formula & symmetry & method & result \\
\hline
trigonal Al2EuGe2 & P-3m1 & r2SCAN+U & average on-site plus induced spin moment μs per Eu 7 Bohr magnetons \\
tetragonal ReCs2Cl5F & I4mm & r2SCAN+rVV10 & average on-site plus induced spin moment μs per Re 3 Bohr magnetons \\